First-principles data

compound & symmetry & case & theory & average DOS within approximately ±0.4 eV of the Fermi level [states/eV per atom] \\
\hline
CoNi3Si8 & Pmmm & Cu substituting for Ni (site 1 of 2), 1 in 6 & DFT (PBE) & 0.257 \\